Simulation summary

transition-state theory on rev-vdW-DF2//r2SCAN+rVV10 gives the reaction HfCl4 → HfCl3* + Cl* at a full inhibitor layer of HCOOH (bound by HCOOH → CHO2* + ½ H2; 7.4 per nm²), less one molecule per cell, on clean tungsten (110) surface (supercell area 1.48 nm², p<sub>gas</sub> = 10 Pa) (remark: not checked against measurements; the product can fall back, so it assumes a further step that takes 1 s; with estimated vibrations) a log10 of the net rate per site in s⁻¹, ignoring competing reactions (150 °C) of -11.6, a log10 of the net rate per site in s⁻¹, ignoring competing reactions (250 °C) of -9.5 and a log10 of the net rate per site in s⁻¹, ignoring competing reactions (350 °C) of -9.9. transition-state theory on r2SCAN+rVV10 predicts that the reaction RuCpEt(CO)2 → Ru(C5H5)(CO)2* + Et* (RuCpEt(CO)2 = dicarbonyl(cyclopentadienyl)(ethyl)ruthenium) on clean copper (111) surface (supercell area 0.88 nm², p<sub>gas</sub> = 10 Pa) (remark: this method missed its lab check on sticking probabilities; a lower path may exist; the saddle may be that of another motion; with estimated vibrations) has a log10 of the net rate per site in s⁻¹, ignoring competing reactions (150 °C) of -3.1, a log10 of the net rate per site in s⁻¹, ignoring competing reactions (250 °C) of -2.8, a log10 of the net rate per site in s⁻¹, ignoring competing reactions (350 °C) of -2.6 and a log10 of the net rate per site in s⁻¹, ignoring competing reactions (450 °C) of -2.6. transition-state theory on rev-vdW-DF2//r2SCAN+rVV10 gives the reaction N-H* + Ge2H6 → N-GeH3* + GeH4 on amorphous Si<sub>3</sub>N<sub>4</sub> with 4.3 NH<sub>2</sub> and 4.3 NH per 100 Å² of surface (supercell area 1.16 nm², p<sub>gas</sub> = 10 Pa) (remark: this method missed its lab check on sticking probabilities; its edge-sharing tetrahedra may be unusually reactive; one patch of a glass that a learned potential made; the slab has a lower form) a log10 of the net rate per site in s⁻¹, ignoring competing reactions (150 °C) of -11.6, a log10 of the net rate per site in s⁻¹, ignoring competing reactions (250 °C) of -9.3, a log10 of the net rate per site in s⁻¹, ignoring competing reactions (350 °C) of -7.7 and a log10 of the net rate per site in s⁻¹, ignoring competing reactions (450 °C) of -6.6. transition-state theory on rev-vdW-DF2//r2SCAN+rVV10 predicts that the reaction O-H* + MoO2Cl2 → O-MoO2Cl* + HCl at a full inhibitor layer of hexamethyldisilazane (bound by SiMe3(NHSiMe3) + H* → SiC3H9* + SiC3H11N; 2.7 per nm²), less one molecule per cell, on amorphous Al2O3 with 7.2 OH per nm² (1.11 nm² cell, gas at 10 Pa) (remark: not checked against measurements; one patch of a glass that a learned potential made; the slab has a lower form; with estimated vibrations) has a log10 of the net rate per site in s⁻¹, ignoring competing reactions (250 °C) of -1.6, a log10 of the net rate per site in s⁻¹, ignoring competing reactions (400 °C) of -1.4 and a log10 of the net rate per site in s⁻¹, ignoring competing reactions (550 °C) of -1.2. transition-state theory on r2SCAN+rVV10 gives the reaction O-H* + Ru(EtCp)(dmpd) → O-Ru(dmpd)* + EtCpH (Ru(EtCp)(dmpd) = (2,4-dimethylpentadienyl)(ethylcyclopentadienyl)ruthenium) on a-SiO<sub>2</sub> (4.1 OH/nm²) (supercell area 1.45 nm², p<sub>gas</sub> = 10 Pa) (remark: this method missed its lab check on sticking probabilities; an approximate top, which may be no true saddle; one patch of a glass that a learned potential made; the saddle may be that of another motion; the slab has a lower form; with estimated vibrations) a log10 of the net rate per site in s⁻¹, ignoring competing reactions (150 °C) of -9.4, a log10 of the net rate per site in s⁻¹, ignoring competing reactions (250 °C) of -6.8, a log10 of the net rate per site in s⁻¹, ignoring competing reactions (350 °C) of -5.1 and a log10 of the net rate per site in s⁻¹, ignoring competing reactions (450 °C) of -4.0. transition-state theory on optB88-vdW//r2SCAN+rVV10 predicts that the reaction HfCp(NMe2)3 → C11H22HfN3* + H* (by C-H scission; HfCp(NMe2)3 = (cyclopentadienyl)tris(dimethylamido)hafnium) at a full inhibitor layer of trimethoxy(propyl)silane (bound by Si(nPr)(OMe)3 → SiC6H15O3* + ½ H2; 1.9 per nm²), less one molecule per cell, on clean ruthenium (0001) surface (supercell area 1.57 nm², p<sub>gas</sub> = 10 Pa) (remark: not checked against measurements; assumes that the H is carried off; with estimated vibrations) has a log10 of the net rate per site in s⁻¹, ignoring competing reactions (150 °C) of 4.1, a log10 of the net rate per site in s⁻¹, ignoring competing reactions (250 °C) of 4.1 and a log10 of the net rate per site in s⁻¹, ignoring competing reactions (350 °C) of 3.6. transition-state theory on r2SCAN+rVV10 predicts that the reaction Mo(NMe2)4 → Mo(NMe2)3* + NMe2* (opening one of the surface's Si-Si bonds; Mo(NMe2)4 = tetrakis(dimethylamido)molybdenum) on dimerized Si(100)-(2×1) surface saturated with one H atom per dimer atom (supercell area 1.18 nm², p<sub>gas</sub> = 10 Pa) (remark: this method missed its lab check on sticking probabilities; a higher saddle may lie on the way; a structure isn't fully relaxed; an electron probably moves on adsorption; an unconfirmed saddle; crowded by its periodic images; the product can fall back, so it assumes a further step that takes 1 s; with estimated vibrations) has a log10 of the net rate per site in s⁻¹, ignoring competing reactions (150 °C) of -9.1, a log10 of the net rate per site in s⁻¹, ignoring competing reactions (250 °C) of -10.1, a log10 of the net rate per site in s⁻¹, ignoring competing reactions (350 °C) of -10.7 and a log10 of the net rate per site in s⁻¹, ignoring competing reactions (450 °C) of -11.2. transition-state theory on optB88-vdW//r2SCAN+rVV10 predicts that the reaction Mo(NMe2)4 → Mo(NMe2)3* + NMe2* (Mo(NMe2)4 = tetrakis(dimethylamido)molybdenum) at a full inhibitor layer of bis(dimethylamino)dimethylsilane (bound by SiMe2(NMe2)2 → SiC6H17N2* + ½ H2; 2.0 per nm²) on clean molybdenum (110) surface (supercell area 1.54 nm², p<sub>gas</sub> = 10 Pa) (remark: not checked against measurements; a product has no bond to the surface, and might desorb; an unconfirmed saddle; its electronic state is in doubt; the inhibitors move aside, over an unknown barrier; the product can fall back, so it assumes a further step that takes 1 s; with estimated vibrations) has a log10 of the net rate per site in s⁻¹, ignoring competing reactions (150 °C) of -22.1, a log10 of the net rate per site in s⁻¹, ignoring competing reactions (250 °C) of -21.1 and a log10 of the net rate per site in s⁻¹, ignoring competing reactions (350 °C) of -20.5. transition-state theory on optB88-vdW//r2SCAN+rVV10 predicts that the reaction [C11H19O2]* + HfCl4 → Cl* + [C11H19O2]HfCl3* at a full inhibitor layer of 2,2,6,6-tetramethyl-3,5-heptanedione (enol) (bound by Hthd + OH* → C11H19O2* + H2O; 1.7 per nm²) on a-HfO<sub>2</sub> (6.7 OH/nm²) (supercell area 1.19 nm², p<sub>gas</sub> = 10 Pa) (remark: not checked against measurements; an unconfirmed saddle; in the adsorbed product the ligand only bridges to the surface; one patch of a glass that a learned potential made; the product can fall back, so it assumes a further step that takes 1 s; with estimated vibrations) has a log10 of the net rate per site in s⁻¹, ignoring competing reactions (150 °C) of -2.9, a log10 of the net rate per site in s⁻¹, ignoring competing reactions (250 °C) of -5.0 and a log10 of the net rate per site in s⁻¹, ignoring competing reactions (350 °C) of -6.3. transition-state theory on r2SCAN+rVV10 predicts that the reaction O-H* + Hf(NMe2)4 → O-Hf(NMe2)3* + HNMe2 (Hf(NMe2)4 = tetrakis(dimethylamido)hafnium) at a full inhibitor layer of ethanol (bound by EtOH + OH* → C2H5O* + H2O; 5.6 per nm²), less one molecule per cell, on Cu<sub>2</sub>O(100) slab with 5.6 bridge-bonded OH per nm² (native Cu oxide model) (supercell area 1.43 nm², p<sub>gas</sub> = 10 Pa) (remark: not checked against measurements; with estimated vibrations) has a log10 of the net rate per site in s⁻¹, ignoring competing reactions (150 °C) of -10.4, a log10 of the net rate per site in s⁻¹, ignoring competing reactions (250 °C) of -9.7 and a log10 of the net rate per site in s⁻¹, ignoring competing reactions (350 °C) of -9.1. transition-state theory on r2SCAN+rVV10 predicts that the reaction [C4H9O3P]H* + MoCl5 → [C4H9O3P]MoCl4* + HCl at a full inhibitor layer of butylphosphonic acid (bound by BuPO3H2 + OH* → PC4H10O3* + H2O; 3.4 per nm²) on amorphous TiO2 with 4.1 OH per nm² (1.46 nm² cell, gas at 10 Pa) (remark: not checked against measurements; from a constrained structure, not a true saddle; one patch of a glass that a learned potential made; the products lie above the transition state; with estimated vibrations) has a log10 of the net rate per site in s⁻¹, ignoring competing reactions (250 °C) of -1.5, a log10 of the net rate per site in s⁻¹, ignoring competing reactions (400 °C) of -0.9 and a log10 of the net rate per site in s⁻¹, ignoring competing reactions (550 °C) of -0.7. transition-state theory on r2SCAN+rVV10 predicts that the reaction [C6H6N]* + Mo(PhEt)2 → [C6H6N]Mo(PhEt)* + PhEt (Mo(PhEt)2 = bis(ethylbenzene)molybdenum) at a full inhibitor layer of aniline (bound by aniline → C6H6N* + ½ H2; 4.5 per nm²), less one molecule per cell, on bare TiN(100) surface (supercell area 1.78 nm², p<sub>gas</sub> = 10 Pa) (remark: not checked against measurements; a structure isn't fully relaxed; no saddle was found; the products lie above the transition state; with estimated vibrations) has a log10 of the net rate per site in s⁻¹, ignoring competing reactions (150 °C) of -12.8, a log10 of the net rate per site in s⁻¹, ignoring competing reactions (250 °C) of -10.1 and a log10 of the net rate per site in s⁻¹, ignoring competing reactions (350 °C) of -8.3. transition-state theory on rev-vdW-DF2//r2SCAN+rVV10 gives the reaction Hf(NMe2)4 → C8H23HfN4* + H* (by C-H scission; Hf(NMe2)4 = tetrakis(dimethylamido)hafnium) at a full inhibitor layer of trimethoxy(propyl)silane (bound by Si(nPr)(OMe)3 → SiC6H15O3* + ½ H2; 1.8 per nm²), less one molecule per cell, on clean platinum (111) surface (supercell area 1.67 nm², p<sub>gas</sub> = 10 Pa) (remark: not checked against measurements; assumes that the H is carried off; with estimated vibrations) a log10 of the net rate per site in s⁻¹, ignoring competing reactions (150 °C) of 3.2, a log10 of the net rate per site in s⁻¹, ignoring competing reactions (250 °C) of 4.0 and a log10 of the net rate per site in s⁻¹, ignoring competing reactions (350 °C) of 4.0. transition-state theory on r2SCAN+rVV10 predicts that the reaction BuSH → SBu* + H* (by S-H scission; BuSH = butanethiol) on amorphous WO3 with 4.1 OH per nm² (a model of tungsten's native oxide) (1.46 nm² cell, gas at 10 Pa) (remark: this method missed its lab check on sticking probabilities; one patch of a glass that a learned potential made; the product can fall back, so it assumes a further step that takes 1 s; with estimated vibrations) has a log10 of the net rate per site in s⁻¹, ignoring competing reactions (150 °C) of -9.7, a log10 of the net rate per site in s⁻¹, ignoring competing reactions (250 °C) of -10.4, a log10 of the net rate per site in s⁻¹, ignoring competing reactions (350 °C) of -10.9 and a log10 of the net rate per site in s⁻¹, ignoring competing reactions (450 °C) of -11.2.